HSE gives Hf-site Fe (FeHf) in monoclinic hafnia in P2_1/c, #14 (charge +1, spin 5/2, about C1 symmetry, nucleus: O with 1 Fe at 1.98 Å and 3 Hf at 2.18 to 2.46 Å, 1.98 Å from the atom with the most spin) an a_iso(¹⁷O) of -4.08 MHz, an anisotropic ¹⁷O hyperfine coupling constant b (A∥ = a + 2b) of 1.59 MHz, an oxygen-17 quadrupole coupling constant (QCC) of -4.29 MHz, a quadrupole asymmetry parameter of 0.14, a Voronoi spin population of the atom of 0.018 electrons and an integrated s spin density inside the atomic PAW sphere of 0.002 electrons.

r2SCAN on HSE06 geometries predicts that O-site P (PO) in α-quartz silica (charge 0, spin 1/2, about C1 symmetry, nucleus: O with 2 Si at 1.61 Å, 3.13 Å from the atom with the most spin) (remark: in a test radical the isotropic part was over 25% off the all-electron value) has an a_iso(¹⁷O) of -5.01 MHz and an anisotropic ¹⁷O hyperfine coupling constant b (A∥ = a + 2b) of -4.09 MHz.

DD-PBE0 on HSE06 geometries gives O-site As (AsO) in sapphire (aluminum oxide) (charge 0, spin 1/2, about C2 symmetry, nucleus: O with 4 Al at 1.88 to 1.98 Å, 2.77 Å from the atom with the most spin, mean of 2 alike) an a_iso(¹⁷O) of -53.6 MHz, an anisotropic ¹⁷O hyperfine coupling constant b (A∥ = a + 2b) of -9.10 MHz, an oxygen-17 quadrupole coupling constant (QCC) of 2.04 MHz and a Voronoi spin population of the atom of 0.069 electrons.